Relaxed structures from a DFT study of interstitial Li at the perfect screw dislocation in GaP (F-43m)

They can include metastable forms and reference structures, such as a clean host or a free molecule. Learned potentials proposed many of the starting structures, and made any amorphous part.

The defect in the dipole's cell (Ga288LiP288, charge +1), relaxed in r2SCAN:
577
Lattice="20.4179 -18.8984 1.9269 19.8643 18.8984 -1.9277 0 0 15.4207" pbc="T T T"
Ga 28.946 9.839 -0.939
P 13.31 8.984 -0.713
P 26.705 9.102 -0.727
Ga 13.304 6.625 -0.644
Ga 15.534 9.787 -0.57
Ga 24.451 13.035 -0.573
P 17.795 5.891 -0.48
P 24.483 5.951 -0.539
Ga 20.014 6.702 -0.465
P 20.007 9.06 -0.506
Ga 22.232 9.867 -0.544
P 15.533 12.147 -0.537
P 22.224 12.228 -0.486
Ga 17.753 12.957 -0.452
Ga 17.82 3.535 -0.341
P 17.733 15.316 -0.311
Ga 19.945 16.136 -0.284
Ga 39.159 0.385 0.023
P 19.873 18.491 -0.029
Ga 5.565 0.458 0.097
Ga 28.863 0.532 0.2
Ga 13.573 -2.842 0.367
P 5.475 2.805 0.37
Ga 34.592 3.47 0.407
Ga 26.933 -2.705 0.472
P 32.369 2.632 0.563
Ga 7.7 3.553 0.608
Ga 11.349 -6.052 0.741
P 11.393 -3.734 0.661
P 7.701 5.924 0.711
P 29.223 -6.678 0.813
Ga 30.083 6.69 0.864
P 30.084 9.051 0.941
Ga 9.932 6.669 1.029
P 9.939 9.036 0.951
P 9.089 -6.7 1.071
Ga 31.444 -5.907 1.156
P 31.424 -3.51 1.246
Ga 27.844 3.684 1.242
P 27.828 6.01 1.168
Ga 12.179 9.782 1.167
Ga 25.59 9.886 1.241
P 12.237 2.679 1.295
P 14.437 5.858 1.327
P 25.591 12.252 1.309
Ga 16.661 6.659 1.425
Ga 23.364 6.733 1.397
P 16.656 9.019 1.375
P 23.36 9.092 1.369
Ga 18.88 9.826 1.423
Ga 14.407 12.932 1.376
P 4.555 -3.499 1.52
Ga 33.672 -2.808 1.523
Ga 6.767 -2.663 1.451
P 10.302 -0.552 1.502
P 25.63 2.82 1.524
Ga 14.45 3.496 1.47
P 21.14 5.925 1.471
P 18.87 12.186 1.471
Ga 21.092 12.995 1.465
P 18.946 2.745 1.623
Ga 21.154 3.569 1.605
P 21.059 15.352 1.617
P 33.528 -0.458 1.826
Ga 12.439 0.355 1.845
Ga 25.612 0.467 1.795
P 16.819 -0.434 1.949
P 23.4 -0.39 1.9
Ga 2.2 0.42 1.926
Ga 19.017 0.394 1.897
Ga 35.776 0.359 1.927
P 6.686 -0.325 2.005
P 19.226 -16.157 2.2
Ga 21.441 -15.34 2.216
P 21.293 -3.569 2.194
Ga 16.88 -2.79 2.188
Ga 23.492 -2.803 2.162
P 21.416 -12.98 2.35
P 19.137 -6.725 2.348
Ga 21.356 -5.931 2.349
P 14.671 -3.605 2.314
P 35.731 2.706 2.289
Ga 4.362 3.583 2.31
Ga 16.937 -12.253 2.392
Ga 23.638 -12.178 2.423
P 16.928 -9.89 2.444
Ga 19.152 -9.088 2.396
Ga 14.682 -5.964 2.442
P 14.709 -13.059 2.486
P 23.635 -9.813 2.452
P 25.869 -6.645 2.504
P 28.135 -3.486 2.526
Ga 10.196 -2.8 2.498
Ga 25.862 -9.013 2.581
P 8.825 2.885 2.622
Ga 31.228 3.501 2.623
Ga 12.459 -9.107 2.651
P 12.46 -6.752 2.666
Ga 28.11 -5.869 2.688
P 31.224 5.869 2.722
Ga 28.941 0.58 2.806
Ga 8.743 0.563 2.895
Ga 28.951 9.856 2.919
P 11.078 5.871 3.023
P 32.601 -6.758 3.079
Ga 7.964 -5.861 3.059
P 28.97 2.892 3.127
Ga 11.076 3.498 3.12
Ga 26.712 6.744 3.146
P 13.298 9.018 3.145
P 26.712 9.102 3.141
P 7.987 -3.485 3.219
Ga 30.353 -2.802 3.244
Ga 13.306 6.65 3.214
P 24.485 5.954 3.321
P 20.005 9.052 3.349
Ga 15.529 9.799 3.285
Ga 22.23 9.86 3.311
P 15.522 12.161 3.318
Ga 24.449 13.027 3.277
P 34.815 -3.607 3.43
Ga 24.503 3.599 3.444
P 17.788 5.879 3.375
Ga 20.009 6.693 3.39
P 22.223 12.22 3.367
Ga 17.746 12.965 3.404
Ga 3.408 -2.725 3.505
P 15.587 2.703 3.456
Ga 17.806 3.52 3.517
P 17.717 15.325 3.547
Ga 37.029 -2.792 3.555
P 22.287 2.793 3.553
Ga 19.932 16.142 3.576
Li 24.638 -1.126 3.849
P 3.266 -0.379 3.835
P 20.135 -0.41 3.849
P 36.966 -0.435 3.795
P 26.874 -0.306 3.783
Ga 15.625 0.358 3.818
Ga 39.172 0.386 3.846
Ga 22.298 0.453 3.82
P 19.847 18.497 3.839
P 13.381 -0.458 3.918
Ga 5.447 0.425 3.918
Ga 32.591 0.357 3.899
P 22.565 -16.124 4.121
P 18.004 -3.583 4.13
Ga 20.21 -2.764 4.109
Ga 18.091 -15.382 4.157
P 24.695 -3.53 4.223
Ga 13.522 -2.808 4.221
P 30.449 -0.554 4.239
P 5.487 2.796 4.227
P 18.066 -13.02 4.3
Ga 20.29 -12.212 4.285
P 20.279 -9.848 4.326
P 22.49 -6.68 4.306
Ga 18.027 -5.944 4.272
Ga 26.96 -2.698 4.331
Ga 34.6 3.496 4.279
P 24.759 -12.956 4.357
Ga 15.814 -9.11 4.388
Ga 22.505 -9.049 4.364
P 15.809 -6.75 4.355
Ga 24.724 -5.919 4.395
Ga 13.594 -12.267 4.458
Ga 26.984 -12.172 4.528
P 13.592 -9.91 4.529
P 26.985 -9.812 4.532
P 11.278 -3.509 4.497
P 32.382 2.681 4.451
Ga 7.69 3.67 4.505
Ga 11.3 -5.903 4.59
P 7.684 6.002 4.58
P 29.231 -6.703 4.673
Ga 30.08 6.676 4.714
Ga 29.222 -9.066 4.754
P 9.941 9.047 4.809
P 30.081 9.04 4.79
P 9.081 -6.674 4.933
Ga 9.937 6.682 4.884
Ga 31.494 -6.056 5.003
P 27.846 5.934 5.035
P 31.539 -3.736 5.084
Ga 27.854 3.569 5.145
Ga 12.178 9.789 5.056
Ga 25.579 9.891 5.095
P 12.224 2.631 5.179
P 14.431 5.841 5.179
P 16.655 9.015 5.224
P 23.355 9.088 5.225
P 25.575 12.248 5.168
Ga 14.406 12.929 5.246
Ga 6.786 -2.699 5.279
Ga 14.443 3.471 5.334
P 21.136 5.923 5.327
Ga 16.656 6.652 5.279
Ga 23.358 6.729 5.256
Ga 18.88 9.825 5.275
P 18.874 12.186 5.32
Ga 21.097 12.998 5.317
P 4.562 -3.514 5.368
Ga 33.723 -2.842 5.378
P 25.622 2.833 5.39
Ga 8.716 0.521 5.513
P 18.944 2.744 5.475
Ga 21.153 3.568 5.464
P 21.07 15.359 5.464
P 33.784 -0.486 5.7
P 16.814 -0.441 5.745
Ga 19.003 0.392 5.727
Ga 25.751 0.514 5.722
P 6.578 -0.374 5.792
P 23.484 -0.338 5.802
Ga 2.192 0.42 5.812
Ga 35.937 0.364 5.786
Ga 12.35 0.319 5.914
P 19.226 -16.159 6.05
Ga 16.872 -2.795 6.03
Ga 21.441 -15.345 6.066
P 14.664 -3.613 6.137
P 21.342 -3.54 6.066
Ga 23.554 -2.73 6.125
P 35.759 2.705 6.139
Ga 4.358 3.582 6.149
P 21.417 -12.985 6.203
P 19.149 -6.712 6.21
Ga 21.371 -5.906 6.217
Ga 16.944 -12.241 6.251
Ga 23.639 -12.181 6.279
P 16.935 -9.879 6.305
P 23.631 -9.819 6.307
Ga 19.159 -9.075 6.256
Ga 14.679 -5.972 6.283
P 14.718 -13.041 6.354
Ga 25.86 -9.035 6.433
P 25.856 -6.667 6.366
P 28.098 -3.524 6.373
P 8.821 2.76 6.412
Ga 12.455 -9.113 6.472
P 12.452 -6.753 6.461
Ga 28.091 -5.892 6.534
P 30.432 -0.566 6.545
Ga 31.189 3.507 6.506
Ga 10.195 -2.895 6.566
P 31.209 5.874 6.583
Ga 28.946 9.839 6.772
Ga 7.944 -5.874 6.927
Ga 30.353 -2.89 6.891
P 10.289 -0.57 6.908
Ga 11.038 3.498 6.949
P 11.065 5.865 6.873
P 32.595 -6.75 6.994
Ga 26.704 6.751 6.975
P 13.31 8.984 6.997
P 26.705 9.101 6.984
P 7.948 -3.512 7.106
P 28.968 2.768 7.051
Ga 13.304 6.625 7.066
Ga 15.534 9.787 7.14
Ga 24.451 13.035 7.138
P 17.795 5.89 7.23
P 24.482 5.953 7.175
Ga 20.014 6.701 7.247
P 20.007 9.06 7.205
Ga 22.232 9.868 7.167
P 15.533 12.147 7.173
P 22.224 12.228 7.224
P 34.81 -3.611 7.319
P 15.613 2.71 7.317
Ga 24.496 3.599 7.324
Ga 17.753 12.957 7.258
Ga 37.022 -2.794 7.427
Ga 3.422 -2.717 7.353
P 22.279 2.787 7.41
Ga 17.82 3.534 7.372
P 17.733 15.316 7.399
Ga 19.945 16.136 7.426
Ga 32.501 0.322 7.54
P 3.348 -0.367 7.694
P 20.113 -0.404 7.692
P 26.736 -0.37 7.697
P 36.962 -0.441 7.711
Ga 15.786 0.368 7.67
Ga 22.301 0.443 7.694
Ga 39.159 0.386 7.733
P 19.873 18.491 7.681
P 13.638 -0.486 7.755
Ga 5.565 0.458 7.807
P 22.559 -16.122 7.98
Ga 18.106 -15.371 8.013
P 17.989 -3.576 7.981
Ga 20.2 -2.76 7.958
Ga 28.878 0.531 7.956
Ga 20.296 -12.208 8.139
Ga 18.018 -5.938 8.127
P 24.708 -3.518 8.092
Ga 13.573 -2.842 8.078
P 5.475 2.805 8.08
Ga 34.592 3.471 8.118
P 18.075 -13.014 8.154
P 24.761 -12.954 8.215
P 20.285 -9.847 8.181
Ga 15.805 -9.104 8.245
Ga 22.508 -9.045 8.22
P 15.797 -6.741 8.211
P 22.499 -6.681 8.164
Ga 26.932 -2.704 8.193
Ga 13.581 -12.252 8.318
Ga 24.723 -5.883 8.254
P 32.37 2.632 8.275
Ga 7.7 3.553 8.319
Ga 26.981 -12.152 8.412
P 13.573 -9.884 8.385
P 26.986 -9.794 8.402
P 11.393 -3.734 8.371
P 7.701 5.924 8.421
P 29.224 -6.68 8.528
Ga 11.349 -6.052 8.451
Ga 29.228 -9.052 8.614
Ga 30.082 6.689 8.576
Ga 9.932 6.669 8.739
P 9.939 9.036 8.662
P 30.084 9.05 8.652
P 9.089 -6.699 8.782
Ga 31.444 -5.905 8.866
P 27.827 6.007 8.88
Ga 12.179 9.782 8.877
P 31.423 -3.508 8.96
P 12.237 2.68 9.005
Ga 27.836 3.68 8.957
P 14.438 5.858 9.037
Ga 25.59 9.887 8.951
P 25.591 12.252 9.02
Ga 16.662 6.659 9.135
Ga 23.362 6.736 9.11
P 16.656 9.019 9.085
P 23.359 9.094 9.08
Ga 18.879 9.826 9.133
Ga 14.406 12.932 9.086
P 4.555 -3.5 9.23
Ga 33.671 -2.807 9.235
Ga 6.767 -2.663 9.162
P 10.302 -0.552 9.212
P 25.63 2.805 9.239
Ga 14.45 3.496 9.181
P 21.14 5.924 9.183
P 18.87 12.186 9.181
Ga 21.092 12.995 9.176
P 18.947 2.744 9.335
Ga 21.156 3.568 9.324
P 21.06 15.353 9.327
P 33.527 -0.457 9.537
P 23.412 -0.379 9.632
Ga 2.2 0.42 9.636
Ga 12.439 0.355 9.555
Ga 19.019 0.392 9.614
Ga 25.589 0.44 9.557
Ga 35.775 0.36 9.637
P 16.819 -0.434 9.66
P 6.686 -0.325 9.715
P 19.226 -16.157 9.91
Ga 21.441 -15.339 9.926
P 21.332 -3.55 9.912
Ga 16.881 -2.791 9.899
P 14.671 -3.605 10.024
Ga 23.542 -2.73 9.952
P 35.731 2.706 9.999
Ga 4.362 3.583 10.02
P 21.416 -12.979 10.06
Ga 16.938 -12.251 10.103
Ga 23.638 -12.177 10.133
Ga 19.155 -9.081 10.107
P 19.144 -6.718 10.059
Ga 21.364 -5.911 10.066
P 14.71 -13.058 10.197
P 16.931 -9.887 10.154
P 23.636 -9.812 10.162
P 25.865 -6.643 10.221
Ga 14.681 -5.964 10.153
P 28.13 -3.485 10.243
Ga 10.195 -2.8 10.208
Ga 25.861 -9.008 10.292
P 8.825 2.885 10.333
Ga 31.224 3.499 10.335
Ga 12.459 -9.108 10.361
P 12.46 -6.752 10.376
Ga 28.105 -5.865 10.399
P 31.223 5.868 10.432
Ga 8.743 0.564 10.606
Ga 28.891 0.57 10.572
Ga 28.951 9.856 10.629
P 11.078 5.871 10.733
P 32.601 -6.758 10.789
Ga 7.964 -5.861 10.77
P 28.969 2.889 10.838
Ga 11.076 3.498 10.831
P 7.987 -3.485 10.93
Ga 13.306 6.651 10.924
Ga 26.71 6.745 10.856
P 13.298 9.018 10.855
P 26.712 9.103 10.852
Ga 30.344 -2.799 10.958
P 24.484 5.955 11.03
Ga 15.529 9.799 10.995
Ga 22.229 9.862 11.022
P 15.522 12.161 11.028
Ga 24.449 13.027 10.987
P 34.815 -3.606 11.141
P 17.788 5.879 11.085
Ga 20.009 6.694 11.101
P 20.005 9.053 11.059
P 22.223 12.221 11.077
Ga 17.746 12.965 11.115
Ga 3.408 -2.724 11.215
P 15.587 2.703 11.167
Ga 17.807 3.52 11.227
Ga 24.501 3.598 11.151
Ga 37.029 -2.792 11.266
P 22.288 2.782 11.265
P 17.718 15.325 11.257
Ga 19.932 16.142 11.286
P 3.266 -0.379 11.545
P 36.966 -0.435 11.505
P 26.832 -0.324 11.461
Ga 15.626 0.358 11.529
Ga 22.333 0.429 11.532
P 19.847 18.497 11.549
P 13.382 -0.458 11.629
P 20.147 -0.405 11.559
Ga 5.447 0.426 11.628
Ga 32.59 0.358 11.61
Ga 39.172 0.386 11.556
P 22.565 -16.124 11.831
P 18.005 -3.582 11.838
Ga 20.212 -2.761 11.809
Ga 18.091 -15.381 11.868
P 24.695 -3.504 11.931
Ga 13.521 -2.808 11.93
P 5.487 2.797 11.937
P 18.066 -13.019 12.01
Ga 20.29 -12.21 11.996
P 20.281 -9.847 12.036
P 22.498 -6.677 12.015
Ga 18.027 -5.942 11.98
Ga 26.907 -2.665 12.01
P 30.451 -0.551 11.954
Ga 34.6 3.496 11.989
P 24.76 -12.956 12.067
Ga 15.814 -9.11 12.098
Ga 22.506 -9.042 12.073
P 15.809 -6.75 12.065
Ga 24.723 -5.871 12.103
Ga 13.593 -12.268 12.169
Ga 26.984 -12.172 12.237
P 13.591 -9.911 12.239
P 26.985 -9.813 12.241
P 11.277 -3.509 12.207
P 32.383 2.681 12.161
Ga 7.689 3.671 12.215
Ga 11.299 -5.903 12.3
P 7.684 6.002 12.29
P 29.23 -6.702 12.383
Ga 30.077 6.674 12.423
Ga 29.221 -9.064 12.464
P 9.941 9.047 12.519
P 30.08 9.039 12.5
P 9.081 -6.674 12.643
Ga 9.937 6.683 12.594
Ga 31.492 -6.056 12.713
P 27.843 5.932 12.745
P 31.537 -3.736 12.793
Ga 27.843 3.566 12.846
Ga 12.178 9.789 12.766
Ga 25.579 9.892 12.804
P 12.224 2.631 12.89
P 14.431 5.841 12.889
P 16.655 9.016 12.935
P 23.355 9.089 12.935
P 25.575 12.248 12.879
Ga 6.786 -2.699 12.99
Ga 14.443 3.472 13.043
P 21.136 5.924 13.037
Ga 16.657 6.652 12.989
Ga 23.358 6.73 12.963
Ga 18.879 9.825 12.986
P 18.874 12.187 13.031
Ga 14.406 12.928 12.956
Ga 21.097 12.999 13.027
P 4.562 -3.513 13.078
Ga 33.721 -2.843 13.088
P 25.617 2.812 13.089
Ga 8.716 0.521 13.223
P 18.946 2.744 13.185
Ga 21.156 3.568 13.166
P 21.07 15.359 13.175
P 33.786 -0.486 13.409
Ga 19.008 0.39 13.43
Ga 25.705 0.469 13.357
P 6.578 -0.374 13.503
P 16.816 -0.441 13.456
P 23.492 -0.368 13.47
Ga 2.192 0.42 13.522
Ga 35.938 0.364 13.497
Ga 12.35 0.319 13.624
Ga 16.869 -2.795 13.735
P 19.226 -16.159 13.76
Ga 21.441 -15.345 13.776
P 14.662 -3.613 13.846
P 21.341 -3.543 13.77
Ga 23.552 -2.72 13.795
P 35.76 2.704 13.849
P 21.417 -12.985 13.913
P 19.148 -6.713 13.918
Ga 21.369 -5.907 13.919
Ga 4.358 3.582 13.86
Ga 16.943 -12.242 13.961
Ga 23.64 -12.181 13.988
P 16.935 -9.879 14.014
P 23.632 -9.819 14.015
Ga 19.159 -9.076 13.965
Ga 14.678 -5.973 13.992
P 14.718 -13.041 14.064
Ga 25.861 -9.034 14.139
P 25.856 -6.67 14.064
P 28.088 -3.517 14.064
P 8.82 2.76 14.122
Ga 12.454 -9.114 14.182
P 12.451 -6.754 14.172
Ga 28.086 -5.883 14.24
Ga 31.191 3.507 14.213
Ga 10.195 -2.894 14.276
P 30.44 -0.574 14.252
P 31.208 5.873 14.293
Ga 7.944 -5.873 14.638
Ga 30.34 -2.899 14.599
P 10.29 -0.57 14.618
P 11.065 5.865 14.583
P 32.595 -6.75 14.703
Ga 11.037 3.499 14.66
Ga 26.704 6.751 14.682
P 7.948 -3.512 14.816
P 28.966 2.773 14.753
P 34.81 -3.611 15.028
P 15.612 2.71 15.027
Ga 24.498 3.596 15.014
Ga 37.022 -2.794 15.137
Ga 3.422 -2.716 15.064
P 22.281 2.789 15.117
Ga 32.504 0.32 15.25
Ga 22.311 0.439 15.32
P 3.348 -0.367 15.404
P 20.118 -0.403 15.403
P 26.728 -0.379 15.369
P 36.963 -0.441 15.422
Ga 15.786 0.368 15.378
P 13.638 -0.486 15.465
Ga 20.188 -2.761 15.646
P 22.559 -16.122 15.69
Ga 18.106 -15.372 15.723
P 17.981 -3.577 15.688
Ga 20.296 -12.21 15.849
Ga 18.016 -5.94 15.833
P 24.711 -3.533 15.765
P 18.074 -13.015 15.864
P 24.761 -12.954 15.925
P 20.284 -9.849 15.891
Ga 22.508 -9.049 15.928
P 15.795 -6.742 15.921
P 22.497 -6.686 15.869
Ga 13.581 -12.252 16.027
Ga 15.804 -9.105 15.954
Ga 24.725 -5.896 15.95
Ga 26.981 -12.152 16.123
P 13.572 -9.885 16.095
P 26.986 -9.795 16.11
Ga 29.228 -9.051 16.323
